Calculated properties

Within r2SCAN, intrinsic part, bands filled at 300 K, orthorhombic SrCaAu2As2 (space group Pnnm) is found to have a spin-Hall conductivity (SHC) at the r²SCAN level of 125 ħ/e S/cm and a SHC for spin along the spin-current direction (r2SCAN) of 171 ħ/e S/cm.